Computed values

Crystal, Space group, experiment, Functional, Local spin moment on Ni [Bohr magnetons]
millerite (NiS), R3m, "NiS (P63/mmc): ordered moment 1.5 μB (for Ni, just below the first-order magnetic transition)", vdW-DF2, 0.00